DFT results

crystal & space group & case & functional & remark & result & expt. \\
\hline
GeSi15 & Amm2 & +1.5% biaxial strain in the (010) plane, other dimensions held & DFT (PBEsol) & doubtful & electron effective mass 0.45 m_e & - \\
zinc-blende MgS & - & -0.75% uniaxial strain along [111] & SevenNet-0+D3(BJ) (machine-learned potential) & - & energy relative to the unstrained cell 0.304 meV/atom; uniaxial stress, positive in tension -0.584 GPa & - \\
Ge5SnSiC5 & Pm & -0.5% uniaxial strain along [010] & DFT (r2SCAN) & - & density of states within about 0.4 eV of the Fermi level 0.125 states/eV per atom & - \\
SrAl2SnO6 & I-42m & - & DFT (PBEsol) & - & hole mass (harmonic mean over directions) 1.149 m_e & - \\
tin magnesium oxide (SnMgO2) & P2_1/m & -1% biaxial strain in the (001) plane & PET-OMAD-S (machine-learned potential) & - & volume 15.8 Å³/atom & - \\
Ga2NP & P3m1 & +1.5% biaxial strain in the (0001) plane & WC & - & density of states at the Fermi level 0.091 states/eV per atom & - \\
C15 CaPd2 & Fd-3m & at 6 GPa & SevenNet-l3i5 (machine-learned potential) & - & lowest optical phonon at the zone centre (negative if imaginary) 63.98 cm⁻¹ & - \\
Zr-Mo-Cr compound ZrMoCr4 & P-3m1 & - & DFT (PBE) & - & magnetic moment 0.00 μB/atom & - \\
Cs2SiSe3 & C2/m & +3.6% shear strain between [001] and [010] & hybrid DFT (HSE06) & - & calculated band gap 3.13 eV & - \\
Ba2SbTaO6 & Fm-3m & - & HSEsol & - & calculated band gap 2.57 eV & - \\
TiSiO4 & Cmmm & +0.5% biaxial strain in the (010) plane & DFT (PBE) & - & lattice constant a 6.326 Å; lattice constant b 6.354 Å; lattice constant c 2.816 Å; density 4.106 g/cm³; mean distance to the nearest neighbour 1.847 Å; shortest distance from Ti to its first shell of neighbours 1.932 Å & - \\
Sn4C3Ge & R3m & - & rev-vdW-DF2 & - & formation energy 0.75 eV/atom & - \\
Nb-Mo-Co compound NbMoCo4 & F-43m & -1.2% biaxial strain in the (001) plane & SevenNet-0 (machine-learned potential) & - & energy relative to the unstrained cell 2.569 meV/atom; mean in-plane stress, positive in tension -2.783 GPa & - \\
niobium iron germanide (NbFeGe) & Ima2 & - & DFT (PBE) & - & magnetic moment 0.00 μB/atom & - \\
Ga2PAs & R3m & on the lattice of In2PAs & MACE-MPA-0 (machine-learned potential) & without LO-TO splitting & highest zone-center phonon 255 cm-1 & - \\
cubic SrZrO3 & - & - & vdW-DF-cx & - & calculated smallest direct gap 3.565 eV & - \\
molybdenum tungsten nitride (Mo2W3N5) & P-6m2 & - & rSCAN & - & calculated band gap 0.00 eV & - \\
BaGaBO3Cl2 & P6_3/m & - & DFT (PBEsol) & - & formation energy -2.24 eV/atom & - \\
GeBiInTe4 & - & isolated sheet, +1.2% uniaxial strain along a shortest lattice vector & DFT (PBE) & - & mean distance to the nearest neighbour 2.942 Å; height between the outermost atoms 10.99 Å; shortest distance from Ge to its first shell of neighbours 2.841 Å; longest distance from Ge to its first shell of neighbours 2.862 Å; transverse strain in the plane -0.488 % & - \\
Eu2SnBi3 & P63/mmc & - & PBE+U & - & volume 34.5 Å³/atom & - \\
InGaSSe & - & isolated sheet, -0.5% biaxial strain in its plane & GLLB-SC & - & hole mass (harmonic mean over directions) 2.980 m_e & - \\
Mo3VS4Se4 & P3m1 & - & PBE+D2 & - & density of states within about 0.4 eV of the Fermi level 0.148 states/eV per atom; spin polarisation near the Fermi level -17.44 %; largest spin moment on one atom 0.657 μB & - \\
Au-Cd-Sn compound Au3CdSn & P3m1 & +1.2% shear strain between [11-20] and [0001] & DFT (PBEsol) & - & density of states within about 0.2 eV of the Fermi level 0.287 states/eV per atom; energy relative to the unstrained cell 0.240 meV/atom; shear stress 0.312 GPa & - \\
Zn5SeTe4 & R3m & - & DFT (PBE) & - & electron effective mass 0.08 m_e & - \\
Sn3GeSi2 & P3m1 & -0.5% biaxial strain in the (10-10) plane & SevenNet-l3i5 (machine-learned potential) & - & energy relative to the unstrained cell 0.397 meV/atom; mean in-plane stress, positive in tension -0.447 GPa & - \\
GaAlNP & Cm & +1.6% biaxial strain in the (001) plane & MACE-MPA-0 (machine-learned potential) & - & volume 15.6 Å³/atom & - \\
barium scandium tantalum oxide (Ba2ScTaO6) & Pmm2 & +3% uniaxial strain along [100] & MACE-MPA-0 (machine-learned potential) & - & volume 14.8 Å³/atom & - \\
Zn2SeTe & R3m & +1.5% biaxial strain in the (0001) plane & HSE06@PBE & - & calculated band gap 1.39 eV & unstrained ZnSe0.5Te0.5 (alloy, F-43m): band gap 2.3 eV \\
yttrium bismuth aluminum oxide (YBiAl2O6) & I-42m & - & MACE-MPA-0+D3(BJ) (machine-learned potential) & - & lowest optical phonon at the zone centre (negative if imaginary) -150.8 cm⁻¹ & - \\
indium gallium phosphide (InGaP2) & P3m1 & +2% uniaxial strain along [0001] & PBEsol+D3(BJ) & - & volume 22.6 Å³/atom & - \\
Li2MnF5 & C2/c & +2% uniaxial strain along [010], other dimensions held & DFT (PBEsol) & not the ground state & mean distance to the nearest neighbour 1.883 Å; shortest distance from F to its first shell of neighbours 1.846 Å; longest distance from F to its first shell of neighbours 2.254 Å & - \\
LiGaBr4 & Cmmm & - & LDA (VWN) & - & electron effective mass 0.24 m_e & - \\